Simulation summary

low-density a-InGaZnO4 model with ρ = 4.75 g·cm⁻³, O atom (bonded to 1 In and 2 Zn at 1.86 to 2.05 Å), defect-free, melt-quenched sample 1 | LAK on r2SCAN geometries (remark: such values missed their lab check; a learned potential made the glass) | quadrupole coupling C_Q of ¹⁷O: 3.92 MHz